When O3PoSr (space group P2_1/c) is calculated with DFT (r2SCAN), the nearest-neighbour Po–O distance is 2.00 Å and the nearest-neighbour Sr–O distance is 2.52 Å.
When Br8CdCs3Na3 (space group R-3m) is calculated with r2SCAN+rVV10, the nearest-neighbour Cd–Br distance is 2.82 Å, the nearest-neighbour Na–Br distance is 2.97 Å and the nearest-neighbour Cs–Br distance is 3.53 Å.
We ran r2SCAN+rVV10 on BiGdI2O2 (space group P4mm) and found that its nearest-neighbour Gd–O distance is 2.29 Å, its nearest-neighbour Bi–O distance is 2.33 Å, its nearest-neighbour Gd–I distance is 3.36 Å and its nearest-neighbour Bi–I distance is 3.38 Å.
When Ir4Nb3W (space group Pmmm) is calculated with DFT (r2SCAN), the nearest-neighbour Nb–Ir distance is 2.74 Å and the nearest-neighbour W–Ir distance is 2.77 Å.